DFT results

With PET-OMAD-S (machine-learned potential), we obtain for SnSi7 (P-4m2) (on the lattice of GeSi7) a compression modulus of 103 GPa.

With DFT (PBEsol), we obtain for SrNi3O4 (Cmmm) a compression modulus of 91 GPa.

With PET-OMat-S (machine-learned potential), we obtain for Co2Pd3Ni4 (C2/m) a compression modulus of 178 GPa.

Calculations on Ni2MnSb (Pm-3m) with PET-OMat-S (machine-learned potential) yield a compression modulus of 121 GPa.

Calculations on Nb3Ni2AgAl15 (Cm) with SevenNet-0 (machine-learned potential) yield a compression modulus of 115 GPa.

With DFT (PBEsol), we obtain for Rb2InAuH6 (I4/mmm) a compression modulus of 24 GPa.

With MACE-MPA-0 (machine-learned potential), we obtain for Zr2SnC (P6_3/mmc) (on the lattice of Zr2GeC) a compression modulus of 247 GPa.

Calculations on Ca2SbH (P4/nmm) with PET-OMat-S (machine-learned potential) yield a compression modulus of 41 GPa.